Calculated properties

crystal; symmetry; case; theory; remark; result
CsErCdTe3; No. 63; Cd-site Li, defect formation energy minimized over growth conditions; r²SCAN+rVV10 with HSE06 band edges; -; "ΔE_f(q = +1) with the Fermi energy at the VBM 1.17 eV; ΔE_f(q = 0) with the Fermi energy at the VBM 0.69 eV; ΔE_f(q = -1) with the Fermi energy at the VBM 0.73 eV"
Ti6Al2N; No. 164; (10-11)-oriented surface, outermost layer a half layer of Ti, subsurface TiAl; r2SCAN; -; electron work function 3.76 eV
rock-salt SrS; -; (110)-oriented surface, outermost layer SrS, subsurface SrS, from the bulk band edges; HSE06; -; EA 1.77 eV
olivine-type Ca2GeO4; -; O-site Cl, Wyckoff 8d, x = 0.16, y = 0.54, z = 0.28; HSE06; -; "trap level E_t − E_v (+1/-1) 4.10 eV; trap depth E_c − E_t (+1/-1) 1.39 eV"
Y2OS2; No. 14; (001)-oriented surface, outermost layer S, subsurface S and O, from the bulk band edges; HSE06; -; ionization potential (IP) 6.78 eV
Sc4In2O9; P-3c1; interstitial Sc, in the growth that favours it most; r²SCAN with HSE06 band edges; further charges may be stable; defect formation energy at mid-gap 2.48 eV
MoTe2; No. 187; Mo-site Ta, 2h (1/3, 2/3, z) site with z = 0.32; r²SCAN+rVV10 with HSE06 band edges; -; "trap level E_t − E_v (0/-1) 0.33 eV; trap depth E_c − E_t (0/-1) 0.94 eV"
CaIn2O4; No. 227; (311)-oriented surface, outermost layer a half layer of In, subsurface 3 O, from the bulk band edges; HSE06; -; EA 2.88 eV